rev-vdW-DF2 predicts that atomic H adsorbed on Rh(211) precovered with 5.6 O per nm² (1.07 nm² cell) (remark: the search may have missed a lower arrangement of the layer) has a nearest-neighbour H_ads–Rh_surf distance of 1.73 Å.